Computed values

- α-AlCaF5 [C2/c], Ge_Al, 1 of 4 replaced: r2SCAN0 calculated maximum bandgap in the neighbourhood of the Fermi energy 4.432 eV, calculated energy gap between occupied and unoccupied states 2.711 eV, net μ_spin per cell 1 μB, maximum spin magnetic moment on a single atom 0.438 μB
- MgCdBr2I2 [Pmm2], Te_I (next to 2 Cd), 1 of 8 replaced: DFT (PBE) calculated maximum bandgap in the neighbourhood of the Fermi energy 1.514 eV, calculated energy gap between occupied and unoccupied states 0.257 eV